Relaxed structures from a DFT study of Ta at the coincidence interface of Ir(111) with Si-terminated 3C-SiC(111)

They can include metastable forms and reference structures, such as a clean host or a free molecule. Learned potentials proposed many of the starting structures, and made any amorphous part.

A periodic cell (C36Ir71Si36Ta), relaxed in r2SCAN with the first 30 atoms held:
144
Lattice="8.1561 4.7089 0 -8.1561 4.7089 0 0 0 23.4848" pbc="T T T"
Si -2.705 1.571 20.454
Si -0.006 3.128 20.454
Si -2.704 4.687 20.454
Si 2.733 4.686 20.454
Si -5.423 6.28 20.454
Si 0.014 6.28 20.454
Si -2.725 7.837 20.454
Si 2.712 7.837 20.454
Si 0.015 9.395 20.454
C -1.805 3.129 20.968
C 3.632 3.129 20.968
C 0.914 7.838 20.968
C 0.914 1.559 21.086
C -4.524 4.698 21.055
C 0.914 4.698 21.055
C 6.351 4.698 21.055
C -1.805 6.268 21.086
C 3.632 6.268 21.086
Ir -0.452 0.756 23.014
Ir -4.537 3.143 23.014
Ir 0.901 3.143 23.014
Ir -5.864 5.487 23.014
Ir -3.17 5.465 23.014
Ir -0.427 5.487 23.014
Ir 2.267 5.465 23.014
Ir 5.011 5.487 23.014
Ir -1.818 7.852 23.014
Ir -1.805 3.129 23.057
Ir 3.632 3.129 23.057
Ir 0.914 7.838 23.057
Ir -3.17 2.336 1.743
Ir -0.433 2.341 1.748
Ir 2.265 2.334 1.746
Ir -7.249 4.712 1.747
Ir -4.522 4.696 1.685
Ir -1.811 4.71 1.744
Ir 0.912 4.702 1.685
Ir 3.627 4.71 1.743
Ir 6.346 4.695 1.685
Ir -0.452 7.044 1.744
Ir -3.154 7.051 1.745
Ir 2.284 7.051 1.744
Ir -1.8 1.557 3.936
Ir -5.882 3.92 3.935
Ir -3.167 3.913 3.947
Ir -0.442 3.915 3.935
Ir 2.268 3.912 3.936
Ir 4.992 3.917 3.946
Ir -4.524 6.265 3.936
Ir 0.916 6.267 3.947
Ir -0.448 8.626 3.936
Ir 0.914 1.56 3.984
Ir -1.805 6.268 3.967
Ir 3.632 6.269 3.964
Ir -0.45 0.783 6.178
Ir -4.522 3.133 6.161
Ir -1.818 3.138 6.172
Ir 0.925 3.129 6.178
Ir 3.647 3.139 6.172
Ir -5.886 5.477 6.178
Ir -3.174 5.499 6.163
Ir -0.452 5.468 6.162
Ir 2.271 5.483 6.162
Ir 4.996 5.483 6.162
Ir -1.785 7.84 6.163
Ir 0.915 7.822 6.172
Ir -0.425 2.331 8.423
Ir 2.252 2.335 8.425
Ir -3.17 2.352 8.386
Ir -7.236 4.723 8.422
Ir -4.522 4.702 8.378
Ir -1.795 4.699 8.394
Ir 0.914 4.699 8.378
Ir 3.643 4.703 8.385
Ir 6.355 4.7 8.378
Ir -3.168 7.048 8.395
Ir 2.273 7.045 8.384
Ir -0.447 7.062 8.395
Ir -1.872 1.546 10.591
Ir -5.833 3.862 10.59
Ir -0.405 3.877 10.594
Ir 5.018 3.87 10.604
Ir -3.135 3.961 10.604
Ir 2.295 3.983 10.591
Ir -4.574 6.253 10.596
Ir -1.803 6.271 10.597
Ir 0.864 6.271 10.605
Ir 3.635 6.269 10.604
Ir -0.429 8.676 10.594
Ta 0.914 1.56 10.771
Si -2.632 1.558 12.882
Si -5.466 3.198 12.882
Si -0.055 3.246 12.889
Si 5.409 3.197 12.884
Si -2.75 4.633 12.884
Si 2.686 4.633 12.883
Si -5.296 6.265 12.89
Si 0.086 6.267 12.884
Si -0.061 9.295 12.889
C 0.915 1.56 13.309
C -1.804 6.269 13.415
C 3.633 6.269 13.418
C -1.81 3.132 13.599
C 3.638 3.133 13.598
C -4.517 4.694 13.608
C 0.916 4.706 13.608
C 6.345 4.697 13.607
C 0.916 7.833 13.598
Si 0.914 1.56 15.365
Si -1.804 6.269 15.394
Si 3.633 6.269 15.393
Si -1.808 3.132 15.451
Si 3.637 3.131 15.451
Si -4.519 4.697 15.457
Si 0.913 4.703 15.457
Si 6.348 4.696 15.457
Si 0.914 7.834 15.451
C -0.885 1.562 16.034
C 1.816 3.116 16.034
C -6.345 4.709 16.034
C -3.619 3.119 16.053
C -0.905 4.706 16.051
C 4.532 4.706 16.053
C -3.607 6.271 16.051
C 1.83 6.271 16.053
C -0.901 7.829 16.051
Si -0.888 1.561 17.933
Si -3.619 3.122 17.941
Si 1.817 3.119 17.933
Si -6.343 4.707 17.933
Si -0.904 4.704 17.94
Si 4.534 4.703 17.94
Si -3.61 6.27 17.94
Si 1.827 6.27 17.94
Si -0.901 7.831 17.94
C -5.422 3.132 18.55
C 0.017 3.13 18.55
C -2.717 4.706 18.554
C 2.719 4.704 18.55
C -5.434 6.259 18.55
C 0.004 6.26 18.554
C 5.444 6.259 18.55
C -2.702 7.839 18.554
C 0.002 9.415 18.55

A periodic cell (C36Ir71Si36Ta), relaxed in r2SCAN with the first 30 atoms held:
144
Lattice="8.1561 4.7089 0 -8.1561 4.7089 0 0 0 23.4848" pbc="T T T"
Si -2.705 1.571 20.454
Si -0.006 3.128 20.454
Si -2.704 4.687 20.454
Si 2.733 4.686 20.454
Si -5.423 6.28 20.454
Si 0.014 6.28 20.454
Si -2.725 7.837 20.454
Si 2.712 7.837 20.454
Si 0.015 9.395 20.454
C -1.805 3.129 20.968
C 3.632 3.129 20.968
C 0.914 7.838 20.968
C 0.914 1.559 21.086
C -4.524 4.698 21.055
C 0.914 4.698 21.055
C 6.351 4.698 21.055
C -1.805 6.268 21.086
C 3.632 6.268 21.086
Ir -0.452 0.756 23.014
Ir -4.537 3.143 23.014
Ir 0.901 3.143 23.014
Ir -5.864 5.487 23.014
Ir -3.17 5.465 23.014
Ir -0.427 5.487 23.014
Ir 2.267 5.465 23.014
Ir 5.011 5.487 23.014
Ir -1.818 7.852 23.014
Ir -1.805 3.129 23.057
Ir 3.632 3.129 23.057
Ir 0.914 7.838 23.057
Ir -3.172 2.337 1.742
Ir -0.436 2.343 1.743
Ir 2.264 2.336 1.743
Ir -7.249 4.709 1.744
Ir -4.525 4.698 1.676
Ir 0.91 4.698 1.675
Ir 3.625 4.709 1.744
Ir 6.348 4.699 1.681
Ir -3.152 7.05 1.744
Ir -0.454 7.044 1.743
Ir 2.283 7.051 1.749
Ir -1.812 4.709 1.751
Ir -1.804 1.539 3.917
Ir -5.879 3.919 3.942
Ir -3.167 3.914 3.943
Ir -0.446 3.916 3.941
Ir 2.266 3.914 3.942
Ir 4.991 3.91 3.941
Ir -4.536 6.271 3.916
Ir 0.925 6.269 3.918
Ir -0.449 8.617 3.942
Ir 0.909 1.558 3.971
Ir -1.808 6.266 3.973
Ir 3.636 6.267 3.97
Ir -0.456 0.781 6.163
Ir -4.513 3.129 6.166
Ir -1.802 3.131 6.194
Ir 0.924 3.131 6.167
Ir 3.633 3.127 6.205
Ir -5.885 5.476 6.163
Ir -3.16 5.485 6.179
Ir -0.452 5.471 6.167
Ir 2.268 5.494 6.16
Ir 4.995 5.472 6.164
Ir -1.793 7.84 6.167
Ir 0.917 7.838 6.202
Ir -3.168 2.349 8.388
Ir 2.265 2.34 8.39
Ir -0.442 2.351 8.396
Ir -7.239 4.709 8.389
Ir -4.525 4.701 8.374
Ir 0.907 4.702 8.373
Ir 3.632 4.707 8.388
Ir 6.352 4.701 8.378
Ir -3.157 7.045 8.39
Ir -0.454 7.05 8.385
Ir 2.277 7.042 8.385
Ta -1.818 4.709 8.454
Ir 0.922 1.546 10.599
Ir -1.854 1.566 10.611
Ir -5.866 3.856 10.605
Ir -3.16 3.939 10.638
Ir -0.38 3.862 10.627
Ir 2.309 3.949 10.602
Ir 5.025 3.875 10.61
Ir -1.803 6.25 10.617
Ir -4.565 6.26 10.608
Ir 0.858 6.261 10.603
Ir 3.631 6.256 10.587
Ir -0.419 8.673 10.604
Si -2.636 1.563 12.893
Si -5.467 3.2 12.89
Si -0.039 3.191 12.917
Si 5.407 3.208 12.893
Si -2.74 4.648 12.899
Si 2.684 4.636 12.886
Si -5.351 6.271 12.887
Si 0.085 6.272 12.891
Si -0.034 9.343 12.889
C 0.914 1.56 13.416
C -1.801 6.283 13.422
C 3.631 6.272 13.414
C -1.81 3.133 13.606
C 3.631 3.134 13.594
C -4.52 4.703 13.598
C 0.912 4.701 13.601
C 6.351 4.707 13.605
C 0.915 7.841 13.595
Si 0.914 1.561 15.398
Si 3.632 3.132 15.45
Si -1.804 6.275 15.396
Si 3.632 6.271 15.394
Si -1.807 3.132 15.459
Si -4.522 4.701 15.455
Si 0.913 4.702 15.458
Si 6.351 4.703 15.458
Si 0.914 7.841 15.451
C 1.817 3.123 16.05
C -3.608 6.274 16.05
C -0.889 1.565 16.053
C -3.622 3.122 16.053
C -6.341 4.707 16.05
C -0.906 4.709 16.052
C 4.532 4.708 16.051
C 1.828 6.273 16.05
C -0.9 7.834 16.052
Si -0.892 1.562 17.942
Si -3.62 3.124 17.941
Si 1.819 3.124 17.94
Si -6.34 4.705 17.94
Si -0.904 4.706 17.941
Si 4.534 4.705 17.94
Si -3.611 6.271 17.939
Si 1.826 6.271 17.94
Si -0.9 7.834 17.941
C -5.421 3.131 18.555
C 0.018 3.132 18.555
C -8.154 4.707 18.555
C -2.718 4.707 18.554
C 2.72 4.707 18.554
C -5.433 6.261 18.554
C 0.004 6.262 18.555
C 5.441 6.261 18.554
C -2.702 7.841 18.554

A periodic cell (C36Ir71Si36Ta), relaxed in r2SCAN with the first 30 atoms held:
144
Lattice="8.1561 4.7089 0 -8.1561 4.7089 0 0 0 23.4848" pbc="T T T"
Si -2.705 1.571 20.454
Si -0.006 3.128 20.454
Si -2.704 4.687 20.454
Si 2.733 4.686 20.454
Si -5.423 6.28 20.454
Si 0.014 6.28 20.454
Si -2.725 7.837 20.454
Si 2.712 7.837 20.454
Si 0.015 9.395 20.454
C -1.805 3.129 20.968
C 3.632 3.129 20.968
C 0.914 7.838 20.968
C 0.914 1.559 21.086
C -4.524 4.698 21.055
C 0.914 4.698 21.055
C 6.351 4.698 21.055
C -1.805 6.268 21.086
C 3.632 6.268 21.086
Ir -0.452 0.756 23.014
Ir -4.537 3.143 23.014
Ir 0.901 3.143 23.014
Ir -5.864 5.487 23.014
Ir -3.17 5.465 23.014
Ir -0.427 5.487 23.014
Ir 2.267 5.465 23.014
Ir 5.011 5.487 23.014
Ir -1.818 7.852 23.014
Ir -1.805 3.129 23.057
Ir 3.632 3.129 23.057
Ir 0.914 7.838 23.057
Ir -3.17 2.336 1.747
Ir -0.434 2.344 1.742
Ir 2.266 2.337 1.741
Ir -7.249 4.709 1.747
Ir -4.526 4.697 1.675
Ir -1.81 4.709 1.742
Ir 0.912 4.697 1.683
Ir 3.624 4.709 1.742
Ir 6.349 4.697 1.676
Ir -0.45 7.042 1.741
Ir 2.283 7.049 1.742
Ir -3.155 7.051 1.747
Ir 0.913 1.548 3.947
Ir -1.798 1.557 3.94
Ir -5.879 3.913 3.938
Ir -3.164 3.919 3.94
Ir -0.443 3.918 3.943
Ir 2.269 3.915 3.944
Ir 4.991 3.921 3.938
Ir -4.527 6.266 3.94
Ir -1.815 6.275 3.947
Ir 0.916 6.265 3.944
Ir 3.642 6.274 3.947
Ir -0.451 8.619 3.94
Ir -0.448 0.782 6.159
Ir -4.51 3.128 6.158
Ir -1.803 3.131 6.203
Ir 0.925 3.137 6.172
Ir 3.633 3.13 6.202
Ir -5.887 5.475 6.159
Ir -3.168 5.495 6.159
Ir -0.441 5.475 6.172
Ir 2.263 5.487 6.173
Ir 4.99 5.48 6.158
Ir -1.796 7.838 6.158
Ir 0.917 7.838 6.202
Ir -3.173 2.344 8.385
Ir -0.437 2.342 8.381
Ir 2.262 2.351 8.383
Ir -7.235 4.71 8.384
Ir -4.521 4.7 8.372
Ir -1.791 4.71 8.382
Ir 3.636 4.706 8.382
Ir 6.354 4.7 8.369
Ir -3.155 7.047 8.384
Ir 2.278 7.041 8.382
Ir -0.449 7.052 8.382
Ta 0.916 4.7 8.486
Ir -1.869 1.551 10.6
Ir 0.916 1.577 10.586
Ir -5.854 3.882 10.602
Ir -0.457 3.864 10.642
Ir 2.326 3.93 10.643
Ir 5.036 3.863 10.6
Ir -3.147 3.956 10.602
Ir -4.564 6.262 10.601
Ir -1.789 6.26 10.587
Ir 0.878 6.306 10.644
Ir 3.619 6.261 10.586
Ir -0.421 8.687 10.6
Si -2.631 1.559 12.888
Si -5.464 3.197 12.885
Si -0.003 3.19 12.908
Si 5.406 3.198 12.888
Si -2.753 4.634 12.885
Si 2.679 4.659 12.909
Si 0.066 6.247 12.908
Si -5.353 6.265 12.884
Si -0.032 9.339 12.888
C 0.92 1.551 13.425
C -1.815 6.268 13.425
C 3.637 6.278 13.426
C -1.796 3.131 13.586
C 3.627 3.136 13.586
C -4.523 4.699 13.599
C 0.914 4.699 13.621
C 6.351 4.699 13.6
C 0.911 7.83 13.586
Si 0.916 1.555 15.398
Si -1.801 3.131 15.448
Si 3.63 3.131 15.448
Si -1.809 6.269 15.398
Si 3.635 6.272 15.398
Si 0.914 7.834 15.448
Si -4.523 4.699 15.454
Si 0.914 4.699 15.47
Si 6.351 4.699 15.454
C -0.889 1.562 16.049
C -3.616 3.123 16.049
C -6.342 4.701 16.049
C 4.532 4.705 16.049
C -3.612 6.273 16.049
C -0.901 7.829 16.049
C 1.818 3.118 16.054
C -0.907 4.706 16.054
C 1.831 6.272 16.054
Si -0.892 1.561 17.939
Si -3.617 3.123 17.94
Si 1.819 3.121 17.942
Si -6.341 4.701 17.939
Si -0.904 4.704 17.942
Si 4.534 4.703 17.939
Si -3.613 6.271 17.939
Si 1.827 6.271 17.942
Si -0.9 7.832 17.939
C -5.419 3.13 18.554
C 0.016 3.13 18.554
C -2.718 4.707 18.554
C 2.721 4.706 18.554
C -5.434 6.258 18.554
C 0.004 6.26 18.554
C 5.442 6.259 18.553
C -2.702 7.839 18.553
C 0.002 9.415 18.553

A periodic cell (C36Ir71Si36Ta), relaxed in r2SCAN with the first 30 atoms held:
144
Lattice="8.1561 4.7089 0 -8.1561 4.7089 0 0 0 23.4848" pbc="T T T"
Si -2.705 1.571 20.454
Si -0.006 3.128 20.454
Si -2.704 4.687 20.454
Si 2.733 4.686 20.454
Si -5.423 6.28 20.454
Si 0.014 6.28 20.454
Si -2.725 7.837 20.454
Si 2.712 7.837 20.454
Si 0.015 9.395 20.454
C -1.805 3.129 20.968
C 3.632 3.129 20.968
C 0.914 7.838 20.968
C 0.914 1.559 21.086
C -4.524 4.698 21.055
C 0.914 4.698 21.055
C 6.351 4.698 21.055
C -1.805 6.268 21.086
C 3.632 6.268 21.086
Ir -0.452 0.756 23.014
Ir -4.537 3.143 23.014
Ir 0.901 3.143 23.014
Ir -5.864 5.487 23.014
Ir -3.17 5.465 23.014
Ir -0.427 5.487 23.014
Ir 2.267 5.465 23.014
Ir 5.011 5.487 23.014
Ir -1.818 7.852 23.014
Ir -1.805 3.129 23.057
Ir 3.632 3.129 23.057
Ir 0.914 7.838 23.057
Ir -3.181 2.346 1.744
Ir 2.259 2.348 1.744
Ir -0.443 2.356 1.747
Ir -7.257 4.723 1.74
Ir -4.533 4.708 1.675
Ir -1.819 4.722 1.744
Ir 0.904 4.71 1.677
Ir 3.618 4.723 1.741
Ir 6.342 4.708 1.674
Ir -3.164 7.063 1.744
Ir -0.46 7.06 1.747
Ir 2.275 7.063 1.742
Ir -1.817 1.583 3.932
Ir -5.897 3.943 3.928
Ir -3.181 3.94 3.934
Ir -0.458 3.942 3.941
Ir 2.253 3.94 3.933
Ir 4.975 3.941 3.934
Ir -4.541 6.292 3.934
Ir 0.899 6.293 3.94
Ir -0.466 8.648 3.931
Ir 0.898 1.587 3.965
Ir -1.822 6.292 3.961
Ir 3.62 6.295 3.962
Ir -0.474 0.796 6.133
Ir -3.205 5.531 6.138
Ir 2.261 5.531 6.131
Ir -4.536 3.172 6.153
Ir -1.822 3.157 6.196
Ir 0.899 3.167 6.168
Ir 3.603 3.166 6.198
Ir -5.916 5.51 6.158
Ir -0.472 5.51 6.157
Ir 4.975 5.513 6.155
Ir -1.818 7.869 6.152
Ir 0.896 7.868 6.191
Ir -3.212 2.394 8.379
Ir -0.458 2.4 8.423
Ir 2.235 2.385 8.394
Ir 6.332 4.744 8.359
Ir -7.27 4.76 8.399
Ir -4.56 4.756 8.368
Ir -1.832 4.755 8.382
Ir 0.879 4.751 8.387
Ir 3.612 4.763 8.371
Ir -3.202 7.098 8.377
Ir -0.48 7.116 8.38
Ir 2.251 7.096 8.381
Ta -0.486 3.983 10.545
Ir -1.922 1.59 10.572
Ir -5.888 3.929 10.61
Ir 4.981 3.936 10.625
Ir -3.166 4.006 10.601
Ir 2.3 4.001 10.572
Ir -4.611 6.304 10.61
Ir 0.816 6.328 10.592
Ir 3.586 6.336 10.576
Ir -1.852 6.356 10.565
Ir -0.445 8.723 10.602
Ir 0.822 1.71 10.689
Si -5.438 3.152 12.877
Si 5.432 3.162 12.883
Si -2.715 4.597 12.89
Si 2.731 4.59 12.87
Si -5.312 6.202 12.908
Si 0.101 6.221 12.889
Si 5.545 6.213 12.873
Si 0.009 9.282 12.901
Si 0.092 3.004 13.007
C -1.78 6.229 13.431
C 3.662 6.225 13.42
C 0.991 1.437 13.528
C -1.743 3.075 13.567
C 3.658 3.084 13.596
C -4.48 4.641 13.609
C 0.94 4.625 13.573
C 6.384 4.659 13.601
C 0.946 7.776 13.599
Si -1.768 3.093 15.448
Si -1.786 6.24 15.398
Si 3.657 6.232 15.388
Si 0.955 1.495 15.45
Si 3.655 3.094 15.452
Si -4.494 4.658 15.463
Si 0.933 4.654 15.453
Si 6.375 4.664 15.456
Si 0.938 7.795 15.456
C -3.587 3.082 16.044
C -0.883 4.673 16.047
C 4.554 4.672 16.05
C 1.85 6.228 16.044
C -0.865 1.526 16.06
C 1.841 3.084 16.06
C -6.308 4.65 16.077
C -3.589 6.238 16.054
C -0.879 7.798 16.053
Si -0.881 1.539 17.947
Si -3.6 3.099 17.939
Si 1.833 3.103 17.947
Si -0.89 4.683 17.94
Si 4.547 4.682 17.939
Si -3.598 6.25 17.942
Si 1.839 6.244 17.939
Si -0.887 7.812 17.942
Si -6.322 4.673 17.954
C 0.028 3.113 18.555
C -2.705 4.688 18.552
C 2.733 4.687 18.555
C -5.422 6.24 18.557
C 0.016 6.241 18.553
C 5.453 6.24 18.556
C -2.691 7.822 18.554
C 2.752 7.813 18.556
C 0.015 9.396 18.556

A slab (C36Ir71Si36Ta, net moment 8.7 μB), relaxed in r2SCAN with the first 30 atoms held:
144
Lattice="8.1561 4.7089 0 -8.1561 4.7089 0 0 0 34.1" pbc="T T F"
Si -2.704 1.57 14.015
Si -0.006 3.127 14.015
Si -2.704 4.686 14.015
Si 2.734 4.686 14.015
Si -5.423 6.279 14.015
Si 0.014 6.279 14.015
Si -2.725 7.836 14.015
Si 2.713 7.836 14.015
Si 0.015 9.395 14.015
C -1.805 3.128 14.529
C 3.633 3.128 14.529
C 0.914 7.837 14.529
C 0.914 1.558 14.646
C -4.523 4.697 14.616
C 0.914 4.697 14.616
C 6.351 4.697 14.616
C -1.805 6.267 14.646
C 3.633 6.267 14.646
Ir -0.451 0.755 16.574
Ir -4.536 3.142 16.574
Ir -1.805 3.128 16.617
Ir 0.901 3.142 16.574
Ir 3.633 3.128 16.617
Ir -5.864 5.487 16.574
Ir -3.17 5.464 16.574
Ir -0.426 5.486 16.574
Ir 2.267 5.464 16.574
Ir 5.011 5.486 16.574
Ir 0.914 7.837 16.617
Ir -1.818 7.851 16.574
Si 0.009 3.128 6.496
Si -2.711 4.698 6.496
Si 2.727 4.698 6.496
Si -5.43 6.267 6.496
Si 0.008 6.267 6.496
Si 5.445 6.267 6.496
Si -2.71 7.837 6.496
Si 2.727 7.837 6.496
Si 0.008 9.407 6.496
C 0.914 1.558 7.087
C -1.804 3.128 7.083
C 3.633 3.128 7.083
C -4.523 4.698 7.086
C 0.914 4.698 7.086
C 6.352 4.698 7.086
C -1.804 6.267 7.087
C 3.633 6.267 7.087
C 0.914 7.837 7.083
Si 0.914 1.558 8.994
Si -1.804 3.128 8.989
Si 3.633 3.128 8.989
Si -4.523 4.698 8.993
Si 0.914 4.698 8.993
Si 6.352 4.698 8.993
Si -1.804 6.267 8.994
Si 3.633 6.267 8.994
Si 0.914 7.837 8.989
C -0.9 1.561 9.598
C -3.614 3.128 9.598
C 1.823 3.128 9.598
C -6.337 4.695 9.598
C -0.899 4.695 9.598
C 4.538 4.695 9.598
C -3.619 6.269 9.598
C 1.819 6.269 9.598
C -0.895 7.837 9.598
Si -0.899 1.56 11.5
Si -3.615 3.128 11.499
Si 1.823 3.128 11.5
Si -6.336 4.696 11.5
Si -0.899 4.696 11.5
Si 4.538 4.696 11.5
Si -3.618 6.269 11.499
Si 1.819 6.269 11.499
Si -0.896 7.837 11.5
C 0.019 3.127 12.105
C -8.152 4.707 12.104
C -2.715 4.707 12.104
C 2.723 4.707 12.104
C -5.436 6.259 12.104
C 0.002 6.259 12.104
C 5.439 6.259 12.104
C -2.701 7.836 12.104
C 2.737 7.835 12.104
Ir -4.526 4.697 18.723
Ir 0.91 4.697 18.723
Ir 6.348 4.7 18.728
Ir -3.176 2.336 18.787
Ir -0.433 2.341 18.789
Ir 2.264 2.334 18.794
Ir -7.248 4.71 18.792
Ir -1.811 4.711 18.796
Ir 3.626 4.711 18.792
Ir -3.151 7.047 18.789
Ir -0.457 7.043 18.788
Ir 2.284 7.048 18.795
Ir -1.806 1.54 20.961
Ir 0.911 1.56 21.023
Ir -5.88 3.914 20.988
Ir -3.163 3.914 20.989
Ir -0.446 3.914 20.988
Ir 2.27 3.914 20.989
Ir 4.993 3.911 20.988
Ir -4.535 6.272 20.966
Ir -1.806 6.266 21.021
Ir 0.923 6.271 20.966
Ir 3.635 6.269 21.023
Ir -0.446 8.62 20.988
Ir -0.447 0.776 23.229
Ir -4.517 3.132 23.229
Ir -1.805 3.132 23.228
Ir 0.911 3.133 23.229
Ir 3.633 3.129 23.234
Ir -5.884 5.482 23.23
Ir -3.164 5.485 23.222
Ir -0.449 5.482 23.223
Ir 2.273 5.484 23.23
Ir 4.992 5.482 23.23
Ir -1.803 7.834 23.228
Ir 0.915 7.838 23.234
Ir 2.272 2.346 25.43
Ir -3.155 2.356 25.442
Ir -0.453 2.357 25.444
Ir -7.243 4.699 25.429
Ir -4.508 4.702 25.437
Ir 0.9 4.7 25.438
Ir 3.633 4.698 25.429
Ir 6.352 4.697 25.426
Ir -3.158 7.04 25.443
Ir -0.451 7.041 25.442
Ir 2.276 7.054 25.433
Ta -1.804 4.697 25.511
Ir 0.924 1.545 27.598
Ir -1.806 1.565 27.612
Ir -5.896 3.913 27.598
Ir -3.158 3.918 27.646
Ir -0.451 3.919 27.646
Ir 2.29 3.915 27.598
Ir 4.986 3.929 27.596
Ir -4.519 6.264 27.612
Ir -1.804 6.263 27.647
Ir 0.907 6.264 27.613
Ir 3.625 6.256 27.599
Ir -0.438 8.638 27.597

A slab (C36Ir71Si36Ta, net moment 8.7 μB), relaxed in r2SCAN with the first 30 atoms held:
144
Lattice="8.1561 4.7089 0 -8.1561 4.7089 0 0 0 34.1" pbc="T T F"
Si -2.704 1.57 14.015
Si -0.006 3.127 14.015
Si -2.704 4.686 14.015
Si 2.734 4.686 14.015
Si -5.423 6.279 14.015
Si 0.014 6.279 14.015
Si -2.725 7.836 14.015
Si 2.713 7.836 14.015
Si 0.015 9.395 14.015
C -1.805 3.128 14.529
C 3.633 3.128 14.529
C 0.914 7.837 14.529
C 0.914 1.558 14.646
C -4.523 4.697 14.616
C 0.914 4.697 14.616
C 6.351 4.697 14.616
C -1.805 6.267 14.646
C 3.633 6.267 14.646
Ir -0.451 0.755 16.574
Ir -4.536 3.142 16.574
Ir -1.805 3.128 16.617
Ir 0.901 3.142 16.574
Ir 3.633 3.128 16.617
Ir -5.864 5.487 16.574
Ir -3.17 5.464 16.574
Ir -0.426 5.486 16.574
Ir 2.267 5.464 16.574
Ir 5.011 5.486 16.574
Ir 0.914 7.837 16.617
Ir -1.818 7.851 16.574
Si 0.008 3.128 6.496
Si -2.711 4.698 6.496
Si 2.726 4.698 6.496
Si -5.43 6.267 6.496
Si 0.007 6.267 6.496
Si 5.445 6.267 6.496
Si -2.71 7.837 6.496
Si 2.727 7.837 6.496
Si 0.007 9.407 6.496
C 0.914 1.558 7.087
C -1.805 3.128 7.083
C 3.633 3.128 7.083
C -4.524 4.698 7.086
C 0.914 4.698 7.086
C 6.351 4.698 7.086
C -1.805 6.267 7.087
C 3.633 6.267 7.087
C 0.914 7.837 7.083
Si 0.914 1.558 8.994
Si -1.805 3.128 8.989
Si 3.633 3.128 8.989
Si -4.523 4.698 8.993
Si 0.914 4.698 8.993
Si 6.351 4.698 8.993
Si -1.805 6.267 8.994
Si 3.633 6.267 8.994
Si 0.914 7.837 8.989
C -0.9 1.561 9.598
C -3.615 3.128 9.598
C 1.823 3.128 9.598
C -6.337 4.695 9.598
C -0.9 4.695 9.598
C 4.538 4.695 9.598
C -3.619 6.27 9.598
C 1.819 6.269 9.598
C -0.896 7.837 9.598
Si -0.9 1.56 11.499
Si -3.615 3.128 11.5
Si 1.822 3.128 11.5
Si -6.337 4.696 11.5
Si -0.899 4.696 11.499
Si 4.538 4.696 11.5
Si -3.619 6.269 11.499
Si 1.819 6.269 11.5
Si -0.897 7.837 11.5
C 0.018 3.127 12.104
C -8.153 4.707 12.104
C -2.715 4.707 12.104
C 2.722 4.707 12.104
C -5.436 6.259 12.104
C 0.001 6.259 12.104
C 5.439 6.259 12.104
C -2.701 7.836 12.104
C 2.737 7.836 12.104
Ir -4.522 4.694 18.731
Ir 0.911 4.7 18.731
Ir 6.345 4.694 18.731
Ir -3.173 2.333 18.789
Ir -0.432 2.337 18.791
Ir 2.261 2.332 18.789
Ir -7.249 4.712 18.79
Ir -1.81 4.709 18.789
Ir 3.625 4.71 18.789
Ir -3.154 7.046 18.79
Ir -0.456 7.044 18.789
Ir 2.284 7.048 18.79
Ir -1.802 1.557 20.984
Ir 0.914 1.558 21.03
Ir -5.881 3.916 20.983
Ir -3.167 3.914 20.984
Ir -0.441 3.912 20.983
Ir 2.271 3.912 20.984
Ir 4.995 3.915 20.983
Ir -4.526 6.266 20.984
Ir -1.805 6.266 21.013
Ir 0.913 6.265 20.984
Ir 3.632 6.267 21.013
Ir -0.446 8.625 20.985
Ir -0.446 0.775 23.234
Ir -4.531 3.131 23.224
Ir -1.818 3.136 23.198
Ir 0.917 3.127 23.235
Ir 3.647 3.136 23.197
Ir -5.884 5.482 23.234
Ir -3.171 5.492 23.224
Ir -0.448 5.472 23.223
Ir 2.276 5.474 23.224
Ir 4.999 5.489 23.224
Ir -1.792 7.839 23.224
Ir 0.914 7.821 23.198
Ir -3.162 2.353 25.422
Ir -4.524 4.698 25.44
Ir -1.812 4.693 25.421
Ir 0.915 4.697 25.44
Ir 3.641 4.692 25.422
Ir 6.353 4.698 25.44
Ir -0.435 7.049 25.421
Ir 2.266 7.048 25.422
Ir -3.165 7.062 25.421
Ir -0.429 2.335 25.481
Ir 2.26 2.335 25.479
Ir -7.241 4.716 25.481
Ir -1.819 1.537 27.609
Ir -5.851 3.91 27.609
Ir -3.151 3.909 27.607
Ir -0.431 3.941 27.609
Ir 2.265 3.938 27.609
Ir 4.985 3.908 27.607
Ir -4.507 6.247 27.61
Ir -1.801 6.269 27.613
Ir 0.915 6.28 27.607
Ir 3.636 6.27 27.613
Ir -0.47 8.622 27.609
Ta 0.917 1.56 27.684
